Calculated properties

Hg₂SnS₂Te in P3m1, #156 by hybrid DFT (HSE06) => D(E) averaged from about 0.2 eV below to about 0.2 eV above EF 0.202 states/eV per atom